{"formula": "Ru (0001), bare", "case": "reaction Ru(EtCp)(dmpd) → C14H19Ru* + H* (by C-H scission; Ru(EtCp)(dmpd) = (2,4-dimethylpentadienyl)(ethylcyclopentadienyl)ruthenium) at a full inhibitor layer of trimethoxy(propyl)silane (bound by Si(nPr)(OMe)3 → SiC6H15O3* + ½ H2; 1.9 per nm²), surface cell area 1.57 nm²", "xc": "r2SCAN+rVV10", "remark": "an unconfirmed saddle", "Bader charge of the reacting Ru atom at the transition state [e]": 0.05, "Bader charge of the reacting C atom at the transition state [e]": -0.14, "Bader charge of the reacting H atom at the transition state [e]": -0.16}